{"compound": "Cu2HgSnTe4", "space_group": "I-42m", "system": "+0.75% biaxial strain in the (001) plane", "method": "PET-MAD-S 1.6 (machine-learned potential)", "minimum optical phonon frequency ω_min at the Γ point (imaginary modes negative) [cm⁻¹]": 40.71}
{"compound": "orthorhombic Ge3 Ti2 Zn1", "space_group": "Amm2", "system": "+1% equibiaxial strain in (100)", "method": "PBEsol", "minimum optical phonon frequency ω_min at the Γ point (imaginary modes negative) [cm⁻¹]": 88.06}